[r2SCAN, with independent particles] CaAgSb [Pnma], gap: own, wavelength: 365, period: 100, width: 30, height: 150: thin-film refractive index (n) at λ = 365 nm = 2.74, film k at 365 nm = 2.97
[r2SCAN+U with the gap of HSE06, with independent particles] alpha-MnMoO4 [C2/m], gap: HSE06, wavelength: 365, period: 100, width: 30, height: 150: thin-film refractive index (n) at λ = 365 nm = 2.37, film k at 365 nm = 0.00
[PBEsol, with independent particles] trigonal Be2Ni3Si [P-3m1, no. 164], gap: HSE06, wavelength: 365, period: 100, width: 30, height: 150: thin-film refractive index (n) at λ = 365 nm = 2.13, film k at 365 nm = 1.62
[r2SCAN+U, with independent particles] triclinic FeMoO7V [P-1, no. 2], gap: own, wavelength: 365, period: 100, width: 30, height: 150: thin-film refractive index (n) at λ = 365 nm = 2.79, film k at 365 nm = 0.50
[PBEsol, with independent particles] Zr2CS MAX phase [P63/mmc], gap: HSE06, wavelength: 365, period: 100, width: 30, height: 150: thin-film refractive index (n) at λ = 365 nm = 2.50, film k at 365 nm = 1.84
[r2SCAN with the gap of VASP's G0W0 from r2SCAN, with independent particles] rhombohedral CrNaSe2 [R-3m, no. 166], gap: G0W0, wavelength: 365, period: 100, width: 30, height: 150: thin-film refractive index (n) at λ = 365 nm = 2.86, film k at 365 nm = 1.28
[r2SCAN+U with the gap of VASP's G0W0 from r2SCAN, with independent particles] monoclinic In2O7V2 [C2/m, no. 12], gap: G0W0, wavelength: 365, period: 100, width: 30, height: 150: thin-film refractive index (n) at λ = 365 nm = 2.05, film k at 365 nm = 0.17
[r2SCAN, with independent particles] ZrPd2 [I4/mmm], gap: HSE06, wavelength: 365, period: 100, width: 30, height: 100: thin-film refractive index (n) at λ = 365 nm = 3.71, film k at 365 nm = 2.53
[PBEsol, with independent particles] trigonal Bi2Hg [P-3m1, no. 164], gap: HSE06, wavelength: 365, period: 100, width: 30, height: 150: thin-film refractive index (n) at λ = 365 nm = 0.40, film k at 365 nm = 3.25
[r2SCAN, with independent particles] rhombohedral AsGd4Se3 [R-3m, no. 166], gap: HSE06, wavelength: 365, period: 100, width: 30, height: 150: thin-film refractive index (n) at λ = 365 nm = 2.42, film k at 365 nm = 0.86
[r2SCAN, with independent particles] rhombohedral Pd4Ti3 [R-3, no. 148], gap: HSE06, wavelength: 365, period: 100, width: 30, height: 200: thin-film refractive index (n) at λ = 365 nm = 3.43, film k at 365 nm = 2.66
[r2SCAN, with independent particles] Heusler Co2HfSn [Fm-3m, no. 225], gap: HSE06, wavelength: 365, period: 100, width: 30, height: 180: thin-film refractive index (n) at λ = 365 nm = 3.95, film k at 365 nm = 2.84
[r2SCAN, with independent particles] orthorhombic ordered TbGe0.25Si0.75 [Pmm2, no. 25], gap: HSE06, wavelength: 365, period: 100, width: 30, height: 225: thin-film refractive index (n) at λ = 365 nm = 2.96, film k at 365 nm = 2.44
[r2SCAN, with independent particles] 9R-BaMnO3, gap: own, wavelength: 365, period: 100, width: 30, height: 150: thin-film refractive index (n) at λ = 365 nm = 2.89, film k at 365 nm = 1.09
[r2SCAN with the gap of G0W0 from r2SCAN, with independent particles] trigonal As2Be2Mg [P-3m1, no. 164], gap: G0W0, wavelength: 365, pitch: 164, height: 292: thin-film refractive index (n) at λ = 365 nm = 3.81, film k at 365 nm = 0.00
[r2SCAN+U with the gap of VASP's G0W0 from r2SCAN, with independent particles] triclinic F5O7V4 [P1, no. 1], gap: G0W0, wavelength: 365, period: 100, width: 30, height: 150: thin-film refractive index (n) at λ = 365 nm = 2.43, film k at 365 nm = 0.18